First-principles data

- Lu3TaO7 (space group Pnma): DFT-HSE06 calculated bandgap energy 5.15 eV